Calculated properties

We ran PBEsol on the C4Ti2V3(001) surface in C2/m (12.7 Å film) and found that its density of states within about 0.2 eV of the Fermi energy is 0.602 states/eV per atom.

We ran TM on an yttrium-on-scandium substitution (YSc) (next to 12 Ga) in Cu2Ga9Sc3 in Immm (16.7% Y) and found that its density of states within about 0.4 eV of the Fermi energy is 0.338 states/eV per atom.

We ran HSE06 on Au3SnTa12 in Fm-3 and found that its V/N is 18.0 Å^3/atom.

When a neutral tantalum-on-niobium antisite (Ta_Nb) (site 2 of 2) in C3NbTaV in P3m1 (48-atom cell) is calculated with r2SCAN, the mean outward displacement of first-shell atoms from the defect site is -0.013 Å.

When Cu3In in I4/mmm is calculated with mBEEF (remark: doubtful: it includes the strain energy of another functional's geometry), the E_f is -0.01 eV atom⁻¹.

We ran r2SCAN+rVV10 on an ultrathin sheet of ordered Hf0.5Zr0.5SSe in C2/m (2 layers) and found that its directionally averaged hole effective mass (harmonic mean) is 0.235 m0.

When GeSi7Sn6 in Imm2 is calculated with r2SCAN, the lattice parameter along the a axis is 4.181 Å, the lattice parameter b is 4.202 Å and the lattice constant c is 41.81 Å.

We ran HSE06 on the CuIn3Sr(100) surface in I4mm (4.5 Å film) (remark: doubtful: it includes the strain energy of another functional's geometry) and found that its surface energy is 0.76 J/m².